Computed values

compound; theory; remark; singlet energy relative to the triplet [kJ/mol]
gaseous RhH(OH)Cl3; ωB97M-V//ωB97X-D3(BJ); a species has a lower, rearranged form; 4.7
gaseous Mo((CH3)3CNH)I3; ωB97M-V//ωB97X-D3(BJ); the singlet is spin-contaminated, so the true gap may be twice this; 32.8